formula  system  theory  remark  activation barrier for ferroelectric switching [meV per formula unit]  total energy change on polarization reversal with the dopant configuration frozen [meV per formula unit]  ½ΔP on switching, c-axis component [μC cm⁻²]
wurtzite polymorph of AlN with As substituting for 4.17 of every 100 anions  no applied stress, Al48N46As2 supercell, polarization reversed uniformly by way of the layered hexagonal phase  DFT-PBEsol  not checked against measurements  262.5  0.0  128.9
scandium-doped HfO2 in the polar Pca2_1 phase, Sc on 6.25% of cation sites with compensating V_O on 1.56% of O sites  biaxially strained (0%) (001) film, single Hf30Sc2O63 SQS, coherent polarization reversal through the tetragonal structure  r2SCAN+rVV10  not checked against measurements  70.4  5.8  50.3